Crystal  Symmetry  Functional  Result
ScAs3S6  P21/m  r2SCAN+rVV10  elastic constant (C44) 23.2 GPa; elastic constant (C55) 8.2 GPa; elastic constant (C66) 27.9 GPa; elastic constant (C15) 6.5 GPa; elastic constant (C25) 1.7 GPa; elastic constant (C35) -0.5 GPa
KSn3As3  Pnma  r2SCAN+rVV10  elastic constant (C44) 15.2 GPa; elastic constant (C55) 13.0 GPa; elastic constant (C66) 30.4 GPa
ScAuGa  P-62m  r²SCAN  elastic constant (C11) 204 GPa; elastic constant (C12) 75.7 GPa; elastic constant (C13) 88.0 GPa; elastic constant (C33) 141 GPa; elastic constant (C44) 75.7 GPa
Ca9Al4  I4/m  r²SCAN  elastic constant (C11) 40.7 GPa; elastic constant (C12) 24.3 GPa; elastic constant (C13) 17.8 GPa; elastic constant (C33) 60.4 GPa; elastic constant (C44) 22.8 GPa; elastic constant (C66) 8.5 GPa